DFT results

| Crystal | Symmetry | System | Method | Remark | E_f [eV] |
|---|---|---|---|---|---|
| tetragonal CaPd₂As₂ | I4/mmm | neutral point defect As_Pd, vs. pure elements, 25 atoms/cell | DFT (PBEsol) | - | 2.05 |
| monoclinic IrCoGeSi | P2₁ | neutral point defect Ir_Co, vs. pure elements, 32 atoms/cell | r2SCAN meta-GGA | doubtful: it includes the strain energy of another functional's geometry | -0.06 |
| monoclinic YSc₂N₃ | P2/m | neutral point defect Fᵢ, vs. pure elements, 24 atoms/cell | PET-MAD-S 1.6 (machine-learned potential) | - | -1.39 |
| B2NP | R3m | neutral P vacancy, 28-atom cell, from the pure elements | PET-OMat-S (machine-learned potential) | - | 2.07 |
| BaSrTi2O6 | R3m | neutral O vacancy (5-fold site), 40-atom cell, from the pure elements | r2SCAN meta-GGA | - | 5.77 |
| triclinic ordered W₀.₇₅Mo₀.₂₅SSe | P1 | neutral point defect Seᵢ, vs. pure elements, 24 atoms/cell | rev-vdW-DF2 | doubtful: it includes the strain energy of another functional's geometry | 3.98 |
| GeBi4Te7 | P-3m1 | neutral Te vacancy (site 2 of 4), 36-atom cell, from the pure elements | rVV10 | doubtful | 2.01 |
| monoclinic HfSSe | Cm | neutral point defect V_Hf (next to 3 S and 3 Se), vs. pure elements, 27 atoms/cell | DFT-LDA | doubtful: it includes the strain energy of another functional's geometry | 6.57 |
| cubic perovskite BaMoO₃ | Pm3̄m | neutral point defect V_Mo, vs. pure elements, 35 atoms/cell | DFT-LDA | doubtful: it includes the strain energy of another functional's geometry | 1.96 |
| InGaZnO4 | R3m | neutral O vacancy (next to 1 Ga and 3 In), 28-atom cell, from the pure elements | DFT (PBEsol) | - | 4.40 |
| trigonal ordered Sn₀.₁₂₅Si₀.₃₇₅Ge₀.₅ | P3m1 | neutral point defect V_Ge (next to 1 Ge and 3 Sn), vs. pure elements, 32 atoms/cell | PET-MAD-S 1.6 (machine-learned potential) | - | 1.02 |
| rhombohedral AlCu | R3̄m | neutral point defect Cᵢ, Al-rich environment, 32 atoms per supercell | DFT (PBEsol) | doubtful: it includes the strain energy of another functional's geometry | 1.69 |
| orthorhombic Ba₃Al₂Si₂ | Immm | neutral point defect Al_Si, vs. pure elements, 35 atoms/cell | PET-MAD-S 1.6 (machine-learned potential) | - | 0.86 |
| rhombohedral In₂CN | R3̄m | neutral point defect V_N, vs. pure elements, 28 atoms/cell | r2SCAN meta-GGA | - | -0.24 |
| PbGeC2 | P3m1 | neutral Pb vacancy (site 1 of 2), 32-atom cell, from the pure elements | r2SCAN meta-GGA | doubtful: it includes the strain energy of another functional's geometry | 4.39 |
| triclinic ordered Si₀.₂₅Ge₀.₇₅SSe | P1 | neutral point defect V_Ge (site 2 of 3), vs. pure elements, 36 atoms/cell | vdW-DF2 | doubtful: it includes the strain energy of another functional's geometry | 1.90 |
| rhombohedral MgInAlO₄ | R3m | neutral point defect In_Al, vs. pure elements, 28 atoms/cell | DFT (PBE) | - | 4.20 |
| MgPbZr2S6 | Pm | neutral Zr vacancy, 30-atom cell, from the pure elements | r2SCAN+SOC | doubtful: it includes the strain energy of another functional's geometry | 5.18 |
| trigonal ordered NbWS₁.₅Se₂.₅ | P3m1 | neutral point defect V_Nb (next to 6 Se), vs. pure elements, 36 atoms/cell | r2SCAN meta-GGA | doubtful: it includes the strain energy of another functional's geometry | 4.40 |
| WMoSe2Te2 | P-6m2 | neutral Se-on-W antisite, 24-atom cell, from the pure elements | DFT-LDA | doubtful: it includes the strain energy of another functional's geometry | 1.93 |
| InGaAl2O6 | R3 | neutral Al-on-In antisite, 40-atom cell, from the pure elements | DFT (PBE) | doubtful: it includes the strain energy of another functional's geometry | -3.65 |
| trigonal Ge₂Sc₂Te₅ | P3̄m1 | neutral point defect Cuᵢ, vs. pure elements, 36 atoms/cell | PET-OMAD-S (machine-learned potential) | doubtful: it includes the strain energy of another functional's geometry | 0.19 |
| hexagonal ScAl₂As₃ | P6̄m2 | neutral point defect V_Sc, vs. pure elements, 24 atoms/cell | DFT (PBEsol) | - | 3.75 |
| In2AlSb3 | I-4m2 | neutral In vacancy, 30-atom cell, from the pure elements | PET-OMAD-S (machine-learned potential) | - | 2.13 |